First-principles data

r2SCAN+SOC run on Ba₂SrBN₃ (P4/mmm), mobile holes (h⁺) (remark: The undoped crystal's own electrons and holes change the coefficient by 10 μV/K or more up to 10¹⁸ per cm³ at 900 K, and the second set's often at heavier doping and lower temperature too. Those values hang on the gap, and on giving electrons and holes the same relaxation time. r2SCAN usually makes a gap too narrow. HSE06 gives these bands a gap of 1.80 eV) finished: absolute Seebeck coefficient S(T = 900 K) at doping level N = 1e+18 cm⁻³ = 733 uV/K, absolute Seebeck coefficient S(T = 900 K) at doping level N = 1e+19 cm⁻³ = 586 uV/K, absolute Seebeck coefficient S(T = 900 K) at doping level N = 1e+20 cm⁻³ = 390 uV/K, absolute Seebeck coefficient S(T = 900 K) at doping level N = 1e+21 cm⁻³ = 199 uV/K
HSE06+SOC run on Ba₃Ga₂O₆ (barium gallium oxide) (I4/mmm), electron carriers finished: absolute Seebeck coefficient S(T = 900 K) at doping level N = 1e+18 cm⁻³ = -547 uV/K, absolute Seebeck coefficient S(T = 900 K) at doping level N = 1e+19 cm⁻³ = -350 uV/K, absolute Seebeck coefficient S(T = 900 K) at doping level N = 1e+20 cm⁻³ = -163 uV/K
HSE06+SOC run on Rb₃Au₃Sb₂ (rubidium gold antimonide) (R3̄m), electron carriers finished: absolute Seebeck coefficient S(T = 900 K) at doping level N = 1e+18 cm⁻³ = -581 uV/K, absolute Seebeck coefficient S(T = 900 K) at doping level N = 1e+19 cm⁻³ = -387 uV/K, absolute Seebeck coefficient S(T = 900 K) at doping level N = 1e+20 cm⁻³ = -219 uV/K, absolute Seebeck coefficient S(T = 900 K) at doping level N = 1e+21 cm⁻³ = -93 uV/K
HSE06+SOC run on CdSnSbAs (Cc), electrons finished: absolute Seebeck coefficient S(T = 900 K) at doping level N = 1e+18 cm⁻³ = -96 uV/K, absolute Seebeck coefficient S(T = 900 K) at doping level N = 1e+19 cm⁻³ = -100 uV/K
HSE06+SOC run on KAlH₄P₄O₁₄ (P1̄), mobile holes (h⁺) finished: absolute Seebeck coefficient S(T = 900 K) at doping level N = 1e+18 cm⁻³ = 805 uV/K, absolute Seebeck coefficient S(T = 900 K) at doping level N = 1e+19 cm⁻³ = 607 uV/K, absolute Seebeck coefficient S(T = 900 K) at doping level N = 1e+20 cm⁻³ = 408 uV/K, absolute Seebeck coefficient S(T = 900 K) at doping level N = 1e+21 cm⁻³ = 207 uV/K
r2SCAN+SOC run on RhPS₄ (P1̄), mobile holes (h⁺) (remark: The undoped crystal's own electrons and holes change the coefficient by 10 μV/K or more up to 10¹⁸ per cm³ at 900 K, and the second set's often at heavier doping and lower temperature too. Those values hang on the gap, and on giving electrons and holes the same relaxation time. r2SCAN usually makes a gap too narrow. HSE06 gives these bands a gap of 2.11 eV) finished: absolute Seebeck coefficient S(T = 900 K) at doping level N = 1e+18 cm⁻³ = 739 uV/K, absolute Seebeck coefficient S(T = 900 K) at doping level N = 1e+19 cm⁻³ = 589 uV/K, absolute Seebeck coefficient S(T = 900 K) at doping level N = 1e+20 cm⁻³ = 391 uV/K, absolute Seebeck coefficient S(T = 900 K) at doping level N = 1e+21 cm⁻³ = 193 uV/K
r2SCAN+SOC run on Bi2MoO6 (Pca21), electrons finished: absolute Seebeck coefficient S(T = 900 K) at doping level N = 1e+18 cm⁻³ = -733 uV/K, absolute Seebeck coefficient S(T = 900 K) at doping level N = 1e+19 cm⁻³ = -535 uV/K, absolute Seebeck coefficient S(T = 900 K) at doping level N = 1e+20 cm⁻³ = -337 uV/K, absolute Seebeck coefficient S(T = 900 K) at doping level N = 1e+21 cm⁻³ = -145 uV/K
r2SCAN+SOC run on CuAlSnS₄ (copper aluminum tin sulfide) (Imma), mobile holes (h⁺) (remark: The undoped crystal's own electrons and holes change the coefficient by 10 μV/K or more up to 10¹⁸ per cm³ at 600 K and up to 10¹⁹ at 900 K, and the second set's often at heavier doping and lower temperature too. Those values, of which some even have their sign reversed, hang on the gap, and on giving electrons and holes the same relaxation time. r2SCAN usually makes a gap too narrow. HSE06 gives these bands a gap of 1.46 eV) finished: absolute Seebeck coefficient S(T = 900 K) at doping level N = 1e+18 cm⁻³ = -76 uV/K, absolute Seebeck coefficient S(T = 900 K) at doping level N = 1e+19 cm⁻³ = 475 uV/K, absolute Seebeck coefficient S(T = 900 K) at doping level N = 1e+20 cm⁻³ = 400 uV/K, absolute Seebeck coefficient S(T = 900 K) at doping level N = 1e+21 cm⁻³ = 204 uV/K